Simulation summary

vdW-DF3-opt2 predicts that neutral interstitial germanium in orthorhombic SnGe11 (space group C222) (Sn-rich limit, 24-atom supercell) (remark: doubtful: it includes the strain energy of another functional's geometry) has an E_form of 3.13 eV.

BEEF-vdW gives a neutral phosphorus vacancy (site 1 of 3) in rhombohedral Al4B3P3As4 (space group R3m) (56-atom cell, μi = μi(pure element)) (remark: doubtful: it includes the strain energy of another functional's geometry) an E_form of 3.44 eV.

TM gives a neutral platinum vacancy (12-fold site) in tetragonal AlPt5Si (space group P4/mmm) (28-atom cell, μi = μi(pure element)) (remark: doubtful: it includes the strain energy of another functional's geometry) an E_form of 1.67 eV.

DFT (PBEsol) predicts that a neutral yttrium vacancy (18-fold site) in hexagonal Ga2Co3Y (space group P6/mmm) (36-atom cell, μi = μi(pure element)) has an E_form of 4.76 eV.

rMS-RPBEl predicts that a neutral zirconium-on-copper antisite defect in tetragonal CuRhZrSi2 (space group I-4m2) (25-atom cell, μi = μi(pure element)) (remark: doubtful: it includes the strain energy of another functional's geometry) has an E_form of 0.55 eV.

r2SCAN+SOC predicts that a neutral indium vacancy (next to 3 As and 1 Sb) in rhombohedral In4NAs2Sb (space group R3m) (32-atom cell, μi = μi(pure element)) (remark: doubtful: it includes the strain energy of another functional's geometry) has an E_form of 2.57 eV.

hybrid DFT (HSE06) gives neutral interstitial phosphorus in rhombohedral Y8P3Se4S (space group R-3m) (32-atom cell, μi = μi(pure element)) (remark: doubtful: it includes the strain energy of another functional's geometry) an E_form of 2.00 eV.

DFT (r2SCAN) predicts that the neutral lithium interstitial in tetragonal Ga5AuTe8 (space group P-42m) (28-atom cell, μi = μi(pure element)) has an E_form of -0.70 eV.

DFT (PBEsol) predicts that a neutral copper vacancy (site 2 of 3) in monoclinic Al5Cu7Zr (space group Cm) (26-atom cell, μi = μi(pure element)) has an E_form of 1.59 eV.

MACE-MPA-0 (machine-learned potential) predicts that a neutral germanium vacancy in a sheet of GST-124 (28-atom cell, μi = μi(pure element)) has an E_form of 1.01 eV.

DFT (PBEsol) predicts that a neutral Ca vacancy in CaPt3B (space group Pm) (30-atom cell, from the pure elements) has an E_form of 3.41 eV.

DFT (PBEsol) predicts that a neutral titanium vacancy in monoclinic Ti2La5O12 (space group C2/m) (38-atom cell, μi = μi(pure element)) has an E_form of 15.28 eV.

PET-OMat-S (machine-learned potential) gives a neutral Ru-on-Mg antisite in MgRuNiGa (space group Pmmm) (32-atom cell, from the pure elements) an E_form of 1.01 eV.

r2SCAN+D3(BJ) predicts that a neutral K vacancy (site 1 of 3) in K3BiO4 (space group P-1) (32-atom cell, from the pure elements) has an E_form of 4.40 eV.

DFT (r2SCAN) gives a neutral niobium-on-titanium antisite defect in hexagonal Nb2Ti3Ge3 (space group P63/mcm) (32-atom cell, μi = μi(pure element)) an E_form of 0.52 eV.

DFT (r2SCAN) gives a neutral platinum-on-copper antisite defect (site 1 of 3) in orthorhombic Cu3Pd4Pt (space group Pmma) (32-atom cell, μi = μi(pure element)) an E_form of 0.11 eV.

PET-OMat-S (machine-learned potential) predicts that a neutral palladium-on-molybdenum antisite defect in rhombohedral Pd4Mo (space group R-3m) (Pd-rich limit, 35-atom supercell) has an E_form of -0.43 eV.

SevenNet-0 (machine-learned potential) predicts that a neutral aluminum-on-nickel antisite defect in tetragonal Al5Ni2CoRu2 (space group P4/mmm) (40-atom cell, μi = μi(pure element)) has an E_form of 1.21 eV.

DFT-LDA gives a neutral zinc vacancy (site 1 of 2) in orthorhombic ordered Cd0.5Zn0.5S (space group Pmm2) (24-atom cell, μi = μi(pure element)) (remark: doubtful: it includes the strain energy of another functional's geometry) an E_form of 4.19 eV.

DFT (PBEsol) gives the neutral boron interstitial in monoclinic Sn3Rh4Sb (space group Pm) (32-atom cell, μi = μi(pure element)) an E_form of 0.60 eV.

PET-OMAD-S (machine-learned potential) gives a neutral rhodium-on-magnesium antisite defect in cubic RhIrTiMg (space group F-43m) (32-atom cell, μi = μi(pure element)) an E_form of 1.64 eV.

DFT (r2SCAN) gives the neutral nitrogen interstitial in trigonal ordered Sr0.75Ca0.25Al2 (space group P3m1) (36-atom cell, μi = μi(pure element)) an E_form of -0.93 eV.

DFT (r2SCAN) predicts that the neutral helium interstitial in orthorhombic RbC (space group Pnma) (Rb-rich limit, 32-atom supercell) has an E_form of 0.26 eV.

MACE-MPA-0 (machine-learned potential) predicts that the neutral hydrogen interstitial in monoclinic Ta2LuYO8 (space group C2) (24-atom cell, μi = μi(pure element)) has an E_form of 0.45 eV.